* Sr2RhO4 (space group I41/acd, tetragonal), neutral vacancy on the oxygen sublattice, Wyckoff position 16f (0.2, 0.45, 0.12), in the O-rich limit: r²SCAN defect formation energy 2.77 eV
* CuTa2(P2O7)3 (space group P21/c, monoclinic), neutral vacancy on the oxygen sublattice, 4e (0.15, 0.49, 0.4), O-rich environment: r²SCAN defect formation energy 3.59 eV
* Bi5Ru2O12 (space group C2/m, monoclinic), neutral vacancy on the bismuth sublattice, under Bi-rich conditions, 4i site with fractional coordinates 0.31, 0, 0.15: r²SCAN defect formation energy 3.89 eV
* Cu2ZnSiS4 (space group Pmn21), neutral Cu vacancy, Cu-rich: r²SCAN defect formation energy 0.52 eV
* TiP (space group P63/mmc, hexagonal), neutral vacancy on the titanium sublattice, at the Ti-rich extreme: r²SCAN defect formation energy 3.58 eV
* Cu3SbSe4 (space group I-42m, tetragonal), neutral vacancy on the copper sublattice, 2a site (0, 0, 0), Cu-rich conditions: r²SCAN defect formation energy 0.44 eV
* MnSiO3 (space group C2/c, monoclinic), neutral vacancy on the oxygen sublattice, Wyckoff position 8f (0.13, 0.26, 0.14), in the O-rich limit: r²SCAN+U defect formation energy 5.80 eV
* Fe2O2(TeO3) (space group P21/c), neutral O vacancy, site 4e at 0.23 0.11 0.69, O-rich: r²SCAN+U defect formation energy 3.09 eV
* BaZnBi2 (space group I4/mmm), neutral Ba vacancy, Ba-rich: r²SCAN+rVV10 defect formation energy 3.76 eV
* Co6GaAl5 (space group Cmmm, orthorhombic), neutral vacancy on the aluminum sublattice, under Al-rich conditions, 4i site with fractional coordinates 0, 0.17, 0: r²SCAN (remark: ends as Co on Al's site beside a vacancy of Co) defect formation energy 2.85 eV
* Y6Zn23P (space group Fm-3m, cubic), neutral vacancy on the phosphorus sublattice, at the P-rich extreme: r²SCAN defect formation energy 3.53 eV
* Y4TiSi2O9F6 (space group Cmcm, orthorhombic), neutral vacancy on the titanium sublattice, at the Ti-rich extreme: r²SCAN defect formation energy 15.31 eV